Calculations on MgCd3SeTe3 in Cm with DFT (PBEsol) yield a volume per atom of 32.3 Å^3/atom. Calculations on MgNi2Te3 in P6322 (under biaxial strain of -0.8% in the (0001) plane) with SCAN yield a near-Fermi-level density of states (DOS, window half-width ≈ 0.4 eV) of 0.571 states/eV per atom. With MACE-MPA-0+D3(BJ) (machine-learned potential), we obtain for C2H6Hg2O6S2 in C2/c (under 6 GPa) a volume per atom of 11.0 Å^3/atom. Calculations on Tl2InBr4Cl in I4mm with PET-OMat-S (machine-learned potential) (remark: doubtful: it relaxed to a cell whose proportions differ from the given one's by over 8%) yield a volume per atom of 42.1 Å^3/atom. Calculations on Ti4InP3 in P63/mmc with MACE-MPA-0 (machine-learned potential) yield a lowest ω_opt(Γ) (< 0 if imaginary) of 52.60 cm^-1. Calculations on Rh3Pt2Ni in C2/m with OFR2 (remark: doubtful: it includes the strain energy of another functional's geometry) yield a ΔH_f of 0.00 eV/atom. Calculations on Pd2Au2Sn in P3m1 with OFR2 (remark: doubtful: it includes the strain energy of another functional's geometry) yield a ΔH_f of -0.20 eV/atom. With rev-vdW-DF2, we obtain for FeSiO3 in Pmma (remark: doubtful: it relaxed to a cell whose proportions differ from the given one's by over 8%) a near-Fermi-level density of states (DOS, window half-width ≈ 0.2 eV) of 0.492 states/eV per atom, a spin polarization around the Fermi energy of -94.58 % and a largest single-site spin moment (m_max) of 3.564 μ_B. With rev-vdW-DF2, we obtain for Ga2TeSe in P63mc (under biaxial strain of +0.8% in the (0001) plane) a strain energy of 0.824 meV atom⁻¹ and a direction-averaged in-plane stress σ_ip (positive for tension) of 0.685 GPa. With HSE06 hybrid DFT, we obtain for Y2Cu4As5 in I4/mmm (+0.8% [110] uniaxial strain) a near-Fermi-level density of states (DOS, window half-width ≈ 0.4 eV) of 0.246 states/eV per atom, a strain energy of 0.450 meV atom⁻¹ and a uniaxial stress (tension positive) of 0.951 GPa. With GAM, we obtain for AgZnAlSe3 in Cc an orientationally averaged effective hole mass (harmonic average) of 0.986 m₀. With r2SCAN+D3(BJ), we obtain for XeN2O4F2 in P-1 a ΔH_f of -0.34 eV/atom.